Computed values

crystal; space group; system; theory; separation of the zirconium–aluminum neighbours most extended by the load when sheared to 17.5% strain [Å]; separation of the zirconium–aluminum neighbours most extended by the load when sheared to 21% strain [Å]; separation of the zirconium–aluminum neighbours most extended by the load when sheared to 23.4% strain [Å]; separation of the zirconium–aluminum neighbours most extended by the load when sheared to 24.5% strain [Å]; separation of the zirconium–aluminum neighbours most extended by the load when sheared to 24.9% strain [Å]
ZrAl3; I4/mmm; D023 structure, in shear on (001) along [010], other stresses relaxed; DFT (r2SCAN); 3.435; 3.551; 3.650; 3.724; 3.749